Task: estimate the G0W0@ωB97X-D3(BJ)//ωB97X-D3(BJ) result for gaseous i-C3F7OCH3 (name: heptafluoroisopropyl methyl ether) (remark: not checked against measurements).
Answer: binding energy of occupied level 16 (counted from the highest, with levels of like energy grouped) 20.6 eV, binding energy of occupied level 17 (counted from the highest, with levels of like energy grouped) 21.1 eV, binding energy of occupied level 18 (counted from the highest, with levels of like energy grouped) 21.4 eV, binding energy of occupied level 19 (counted from the highest, with levels of like energy grouped) 22.6 eV, binding energy of occupied level 20 (counted from the highest, with levels of like energy grouped) 23.9 eV and binding energy of occupied level 21 (counted from the highest, with levels of like energy grouped) 24.5 eV